rev-vdW-DF2//r²SCAN+rVV10 run on OH-covered SiO2 (101) surface (α-cristobalite model) with 4.9 (Si-O)3Si-OH groups per nm², etch step (*O)3Si(CH3) + O(g) → (*O)3Si(CH2•) + OH(g) (O• taking H), 1.63 nm² cell (remark: r2SCAN+rVV10 missed its lab check on barriers; semilocal DFT tends to lower or remove radicals' barriers) finished: intrinsic barrier from the adsorbed state = 0.01 eV, ΔETS (relative to the separated reactants) = -0.32 eV
r²SCAN+rVV10 run on stepped Si(001)-(2×1) with nonrebonded SB steps, H-terminated except at the reaction site, reaction BH3(g) → BH2* + H* (dissociative adsorption) at two neighbouring atoms of a step's edge (bare Si and bare Si), 4.73 nm² cell (remark: this method missed its lab check on barriers; a barrierless path may exist; a spin crossing wasn't calculated; the saddle may be that of another motion) finished: forward reaction barrier from the adsorbed state = 0.01 eV, energy of the transition state above the separated reactants = -1.07 eV, reverse activation energy = 0.99 eV
HSE06-D3(BJ)//r²SCAN+rVV10 run on 2×1-reconstructed Si0.5Ge0.5(100) surface, one Cl per dimer atom, etch step (*Ge)2GeCl2 + HCl(g) → (*Ge)GeCl3 + *GeH (HCl breaking the Ge-Ge back bond; once the site has reacted with 1 Cl2), at a site where one Ge atom starts bonded to Cl at 2.14, Cl at 2.25, Ge at 2.43, Ge at 2.53 Å, 1.22 nm² cell (remark: r2SCAN+rVV10 missed its lab check on barriers; includes the strain of a crowded layer; one random arrangement of the alloy) finished: intrinsic barrier from the adsorbed state = 1.32 eV, ΔETS (relative to the separated reactants) = 1.03 eV, reverse activation energy = 1.69 eV
r²SCAN+rVV10 run on otherwise bare GaN(10-10) surface under −3.0% biaxial strain, reaction H* + H* → H2(g) (recombinative desorption) at two bonded surface atoms (Ga-H and N-H), 1.24 nm² cell (remark: this method missed its lab check on barriers) finished: energy barrier = 2.58 eV, reverse activation energy from the adsorbed products = 0.75 eV
rev-vdW-DF2//r²SCAN+rVV10 run on adsorbate-free β-Si3N4(10-10), etch step CH3Cl(g) → CH3 (on 1 N) + Cl (on 1 Si), with the surface's N-Si parted (CH3Cl breaking its C-Cl bond), 1.32 nm² cell (remark: not checked against measurements) finished: ΔE‡ relative to the adsorbed reactants = 0.50 eV, ΔETS vs. isolated reactants = -0.66 eV, reverse activation energy = 3.38 eV
optB88-vdW//r²SCAN+rVV10 run on clean W(110), reaction [C4H10O3Si]H* + MoCl5 → [C4H10O3Si]MoCl4* + HCl at a full inhibitor layer of butyltrihydroxysilane (bound by Si(nBu)(OH)3 → SiC4H11O3* + ½ H2; 5.4 per nm²), less one molecule per cell,, 1.48 nm² cell (remark: not checked against measurements; an unconfirmed saddle; the adsorbed precursor is ionized, so this holds only at about one per cell; the reference layer relaxed to a lower form) finished: transition-state energy relative to the adsorbed state = 1.31 eV
rev-vdW-DF2 on r²SCAN+rVV10 geometries run on amorphous SiBCN with 8 at.% H (Si28B24N54C8H10 model), reaction B-C + NH3 → B-NH2 + H-C of one molecule with one B-C bond, at one 1.62 Å bond picked as typical, with the attacked B bonded to 2 N and 1 C, and the leaving C to 3 B and 1 Si at angles of 104°, 113° and 133° to the bond (remark: barely checked against measurements; the glass is a bond-switching model; other bonds change too; this glass's gap and easiest reactions may be those of defects; probably about 0.2 eV too low, to judge by coupled cluster on molecules; includes the molecule's move from another atom, where it may react more easily) finished: activation energy Ea from the lowest-energy pre-reaction state at the bond = 2.88 eV
rev-vdW-DF2//r²SCAN+rVV10 run on clean tetragonal SrTiO3(001) with SrO as the outermost layer, etch step CF3I(g) → CF3 (on 1 O and 2 Sr) + I (on 2 Sr) (CF3I breaking its C-I bond), 1.21 nm² cell (remark: not checked against measurements) finished: intrinsic barrier from the adsorbed state = 1.65 eV, ΔETS (relative to the separated reactants) = 0.77 eV, reverse activation energy = 4.09 eV